{"compound": "Ru2PtNi", "space_group": "Cm", "system": "(010) surface, 6.6 Å film", "method": "DFT (LDA)", "D(E) averaged from about 0.2 eV below to about 0.2 eV above E_F [states/eV per atom]": 1.686}
{"compound": "FeB-type HfSi (100)", "space_group": "Pnma", "system": "t_film = 10.2 Å", "method": "WC", "remark": "doubtful: it includes the strain energy of another functional's geometry", "surface energy per unit area [J m⁻²]": 2.7}
{"compound": "diamond cubic Si", "space_group": "Fd-3m", "system": "(111) surface, 6.3 Å film, hydrogen-capped", "method": "SevenNet-0 (machine-learned potential)", "surface formation energy with respect to the bulk and H₂ molecules [J m⁻²]": -0.013}
{"compound": "MoCoAl₂", "space_group": "P4/mmm", "system": "substitutional rhodium on the molybdenum site (RhMo), substitution level 1/8", "method": "DFT-PBE", "cell parameter a [angstrom]": 2.862, "lattice parameter c [angstrom]": 6.536, "average of the 12 shortest interatomic distances from the doping site [angstrom]": 2.805, "change in cell volume per atom [%]": -0.551}
{"compound": "In₂S₃ (101̄1)", "space_group": "R3̄c", "system": "t_film = 8.2 Å", "method": "HSE06@PBE", "E_vac − E_CBM [eV]": 5.1}
{"compound": "NbMoTe4", "space_group": "P-6m2", "system": "neutral H interstitial, 24-atom cell", "method": "rVV10", "D(E) averaged from about 0.4 eV below to about 0.4 eV above E_F [states/eV per atom]": 0.341}
{"compound": "alpha-Si₃N₄", "system": "substitutional sulfur on the nitrogen site (SN) (site 4 of 4), substitution level 1/16", "method": "DFT-PBEsol", "remark": "doubtful: the moment doesn't fit the electron count, so bands are partly filled on this k-mesh", "total spin moment per cell [μ_B]": 0.721, "largest atomic spin magnetic moment [μ_B]": 0.040}
{"compound": "Co2Pd", "system": "(110) film, about 7 Å thick ({100} on the underlying cubic axes), with Ir for the outermost Pd", "method": "rVV10", "magnetic moment [μB per atom]": 1.4}
{"compound": "Se", "space_group": "P3₁21", "system": "phosphorus at a substitutional site (PSe), substitution level 1/27", "method": "r²SCAN+rVV10", "remark": "doubtful: it includes the strain energy of another functional's geometry", "substitution energy [eV]": 0.8}
{"compound": "L10 TiGa (110)", "space_group": "P4/mmm", "system": "t_film = 15.7 Å", "method": "revPBE", "remark": "doubtful: it includes the strain energy of another functional's geometry", "surface energy per unit area [J m⁻²]": 1.3}
{"compound": "TiPtSi", "space_group": "F4̄3m", "system": "neutral lithium interstitial defect (Liᵢ), supercell of 24 atoms", "method": "WC", "remark": "doubtful", "total spin moment per cell [μ_B]": 0.343, "largest atomic spin magnetic moment [μ_B]": 0.047}
{"compound": "BiSbTe3", "space_group": "P2/m", "method": "PBEsol+D3", "remark": "doubtful: it includes the strain energy of another functional's geometry", "formation energy per atom [eV/atom]": -0.2}
{"compound": "cubic Laves phase NbCr₂", "system": "substitutional molybdenum on the chromium site (MoCr), substitution level 1/16", "method": "DFT-PBE", "remark": "doubtful", "D(E) averaged from about 0.4 eV below to about 0.4 eV above E_F [states/eV per atom]": 1.043}
{"compound": "B₂NAs (010)", "space_group": "C2/m", "system": "t_film = 3.9 Å", "method": "DFT-PBE", "nearest-neighbor distance averaged over all atoms [angstrom]": 1.548, "geometric slab thickness excluding atomic radii [angstrom]": 2.765, "shortest interatomic distance [angstrom]": 1.337}
{"compound": "ThSb", "system": "thin film exposing the (001) face, ≈13 Å thick, Sb → Sn substitution at the outermost Sb sites", "method": "rev-vdW-DF2", "D(E) averaged from about 0.2 eV below to about 0.2 eV above E_F [states/eV per atom]": 0.736}
{"compound": "BiSbI6", "system": "sheet", "method": "DFT-PBE", "formation energy per atom [eV/atom]": -0.6}
{"compound": "InGaNAs", "system": "thin film exposing the (112̄0) face, thickness ≈ 8 Å, indices referred to the ordered cell, Sb substituted for the outermost As", "method": "DFT-PBE", "calculated lowest direct band-gap energy E_dir [eV]": 0.430}
{"compound": "SnGeSb₄Te₈", "space_group": "Cm", "method": "PET-OMat-S+D3(BJ) (machine-learned potential)", "remark": "without LO-TO splitting", "highest optical phonon frequency at Γ [cm^-1]": 172}
{"compound": "Mg16ScAl12", "space_group": "I-43m", "method": "DFT (LDA)", "remark": "doubtful: it includes the strain energy of another functional's geometry", "formation energy per atom [eV/atom]": 0.0}
{"compound": "Pt₃Se₄Te₂", "space_group": "C2/m", "method": "DFT (LDA)", "D(E) averaged from about 0.2 eV below to about 0.2 eV above E_F [states/eV per atom]": 0.291}
{"compound": "InGaSe₂", "space_group": "P3̄m1", "system": "two-dimensional structure, layer count 3", "method": "HSE03", "calculated lowest direct band-gap energy E_dir [eV]": 1.564}
{"compound": "3R-MoSSe", "space_group": "R3m", "method": "DFT (LDA)", "directionally averaged hole effective mass (harmonic mean) [mₑ]": 0.760}
{"compound": "Pd₂Zn", "space_group": "Pnma", "method": "DFT-PBE", "remark": "doubtful", "D(E) averaged from about 0.4 eV below to about 0.4 eV above E_F [states/eV per atom]": 0.352}
{"compound": "FeSnAs", "space_group": "Pmn2₁", "method": "PET-OMat-S (machine-learned potential)", "cell volume per atom [Å^3/atom]": 18}